{"formula": "MoO(P2O7)", "sg": "P1", "case": "element: Li", "xc": "r2SCAN+U", "calculated band gap after filling with lithium [eV]": 2.62}
{"formula": "Li4Ti3O8", "sg": "No. 22", "case": "element: Li", "xc": "r2SCAN", "calculated band gap after filling with lithium [eV]": 0.41}
{"formula": "CoAl2F9", "sg": "P-3m1", "xc": "r2SCAN+U", "calculated band gap after filling with lithium [eV]": 4.28}
{"formula": "Mo2O3(PO4)2", "sg": "No. 2", "case": "element: Li", "xc": "r2SCAN+U", "calculated band gap after filling with lithium [eV]": 1.81}